Computed values

gaseous Al(NEtMe)3, name: tris(ethylmethylamido)aluminium by G0W0@ωB97X-D3(BJ)//ωB97X-D3(BJ) (remark: not checked against measurements) → binding energy of occupied level 14 (counted from the highest, with levels of like energy grouped) 16.7 eV, binding energy of occupied level 15 (counted from the highest, with levels of like energy grouped) 19.2 eV, binding energy of occupied level 16 (counted from the highest, with levels of like energy grouped) 21.5 eV, binding energy of occupied level 17 (counted from the highest, with levels of like energy grouped) 23.6 eV, binding energy of occupied level 18 (counted from the highest, with levels of like energy grouped) 27.1 eV